r2SCAN+rVV10 predicts that Cu(001) on In2O3(0001) (corundum structure) (remark: this method failed a lab check: a work of adhesion's change between two substrates) has a W$_{sep}$ of 1.46 J m-2, a work of adhesion (capped at twice the metal surface energy) of 1.46 J m-2 and an angle of contact of 106 degrees.
r2SCAN+rVV10 gives MgS(100) on CuInSe$_{2}$(103) a W$_{sep}$ of 0.357 J m-2, a minimum atom–atom distance between film and substrate of 2.62 Å and an interface dipole potential step ΔV of -1.30 eV.
r2SCAN+rVV10 predicts that Ta(110) on ZnAs$_{2}$(100) (remark: this method failed a lab check: work of separation) has a W$_{sep}$ of 2.17 J m-2.
r2SCAN+rVV10 gives SrNbO$_{3}$(010) on PbZrO$_{3}$(001) (remark: this method failed a lab check: work of separation) a W$_{sep}$ of 2.68 J m-2.
r2SCAN+rVV10 gives YNi$_{2}$(111) on WC(11$\bar{2}$0) a W$_{sep}$ of 4.01 J m-2, a minimum atom–atom distance between film and substrate of 2.24 Å and a work function of YNi$_{2}$ minus that of WC of -1.68 eV.
r2SCAN+rVV10 gives LiC(011) on RbBr(100), coincidence cell 2 a W$_{sep}$ of 0.251 J m-2, a minimum atom–atom distance between film and substrate of 2.66 Å and an interface dipole potential step ΔV of 0.327 eV.
r2SCAN+rVV10 gives Rb$_{2}$S(111) on CoAl$_{2}$O$_{4}$(111) a W$_{sep}$ of 1.29 J m-2, a minimum atom–atom distance between film and substrate of 2.17 Å and an interface dipole potential step ΔV of -3.32 eV.
r2SCAN+rVV10 gives Fd-3m HfW2(111) on P-3m1 La2O2S(0001) (remark: this method failed a lab check: work of separation) a W$_{sep}$ of 1.98 J m-2.
r2SCAN+rVV10 gives Rb$_{2}$S(111) on La$_{2}$Pd$_{2}$O$_{5}$(110) a W$_{sep}$ of 0.957 J m-2, a minimum atom–atom distance between film and substrate of 2.71 Å and an interface dipole potential step ΔV of 0.304 eV.
r2SCAN+rVV10 predicts that ThOSe(001) on CuInSe$_{2}$(110) has a W$_{sep}$ of 0.464 J m-2, a minimum atom–atom distance between film and substrate of 2.47 Å and an interface dipole potential step ΔV of -0.0663 eV.
r2SCAN+rVV10 gives Ca$_{4}$P$_{2}$O(001) on SnO$_{2}$(100) a W$_{sep}$ of 0.991 J m-2, a minimum atom–atom distance between film and substrate of 2.28 Å and an interface dipole potential step ΔV of -2.06 eV.
r2SCAN+rVV10 gives Pnma PdGe(111) on Cmcm SrSn(010) a W$_{sep}$ of 1.52 J m-2, a minimum atom–atom distance between film and substrate of 2.64 Å and a work function of PdGe minus that of SrSn of 2.43 eV.
r2SCAN+rVV10 predicts that SrTe(100) on cubic ZrO$_{2}$(110) has a W$_{sep}$ of 0.773 J m-2, a minimum atom–atom distance between film and substrate of 2.45 Å and an interface dipole potential step ΔV of 0.804 eV.
r2SCAN+rVV10 gives Sn(110) on CuInS$_{2}$(101) (remark: this method failed a lab check: work of separation) a W$_{sep}$ of 0.752 J m-2.
r2SCAN+rVV10 gives Y$_{3}$Ge$_{4}$(001) on Ag$_{2}$BaSnS$_{4}$(010) (remark: this method failed a lab check: work of separation) a W$_{sep}$ of 1.31 J m-2.
r2SCAN+rVV10 gives VIr$_{3}$(100) on ZnAl$_{2}$Se$_{4}$(100) (remark: this method failed a lab check: work of separation) a W$_{sep}$ of 2.48 J m-2.